At the HSE06@PBE level, the (10-10) facet of trigonal sodium lithium hydride (NaLi₂H₃) in P-3m1 (13.1 Å thin film) shows an E_vac − E_CBM of 1.04 eV.